Computed values

Sc4GaC2Bi (P-6m2, no. 187) by PBEsol => lowest optical phonon frequency at Γ (imaginary shown as negative) 51.07 cm-1
ordered MnSe0.5S0.25Te0.25 (I-42m, no. 121) by PET-OMat-S (machine-learned potential) (remark: not the ground state) => lowest optical phonon frequency at Γ (imaginary shown as negative) 59.80 cm-1
MgSb2O6 (P-421m, no. 113) by SevenNet-0 (machine-learned potential) => lowest optical phonon frequency at Γ (imaginary shown as negative) 97.85 cm-1
V2Ti3Si4 (P21/c, no. 14) by PET-OMAD-S (machine-learned potential) => lowest optical phonon frequency at Γ (imaginary shown as negative) 138.5 cm-1
Mn3Au5 (P4/mmm, no. 123) by PET-OMat-S (machine-learned potential) => lowest optical phonon frequency at Γ (imaginary shown as negative) 49.08 cm-1
RuRh2Al3 (P4/mmm, no. 123) by PET-OMat-S (machine-learned potential) => lowest optical phonon frequency at Γ (imaginary shown as negative) 114.2 cm-1
RhNi7 (Fm-3m) by r²SCAN => lowest optical phonon frequency at Γ (imaginary shown as negative) 125.5 cm-1
cubic CsHgCl3 (Pm-3m, no. 221) by r²SCAN => lowest optical phonon frequency at Γ (imaginary shown as negative) 36.76 cm-1
Pb2FeSbO6 (Fm-3m) by PET-OMat-S (machine-learned potential) (remark: not the ground state) => lowest optical phonon frequency at Γ (imaginary shown as negative) -129.7 cm-1
Pb2SnHgS4 (P2/m, no. 10) by MACE-MPA-0 (machine-learned potential) => lowest optical phonon frequency at Γ (imaginary shown as negative) -64.23 cm-1
Sr2GaP2O8F2 (P21/c, no. 14) by PBEsol => lowest optical phonon frequency at Γ (imaginary shown as negative) 58.29 cm-1
Mn3S2Se (P63mc) by PET-OMat-S (machine-learned potential) => lowest optical phonon frequency at Γ (imaginary shown as negative) 31.18 cm-1
LiSnNO (Pmmn, no. 59) by PBEsol => lowest optical phonon frequency at Γ (imaginary shown as negative) 117.9 cm-1
NbW2CoAl2 (Pmma, no. 51) by SevenNet-0 (machine-learned potential) (remark: doubtful: it relaxed to a cell whose proportions differ from the given one's by over 8%) => lowest optical phonon frequency at Γ (imaginary shown as negative) 33.25 cm-1
Zr2NbWN4 (C2/m, no. 12) by SevenNet-l3i5 (machine-learned potential) => lowest optical phonon frequency at Γ (imaginary shown as negative) -44.98 cm-1
Si7Ge2Sn5 (R3m) by PET-OMat-S (machine-learned potential) => lowest optical phonon frequency at Γ (imaginary shown as negative) 32.30 cm-1